{"compound": "MoCu₅", "space_group": "P6₃22, no. 182", "method": "DFT (r2SCAN)", "ΔEf [eV atom⁻¹]": 0.31}
{"compound": "Ga₄Al₂N₃As₃", "space_group": "P3m1, no. 156", "method": "SevenNet-l3i5 (machine-learned potential)", "ΔEf [eV atom⁻¹]": -0.22}
{"compound": "RhAuGe₂", "space_group": "Pmn2₁, no. 31", "method": "DFT (PBEsol)", "ΔEf [eV atom⁻¹]": -0.28}
{"compound": "Cd₂Zn₃SeTe₄", "space_group": "R3m, no. 160", "method": "MACE-MPA-0 (machine-learned potential)", "ΔEf [eV atom⁻¹]": -0.51}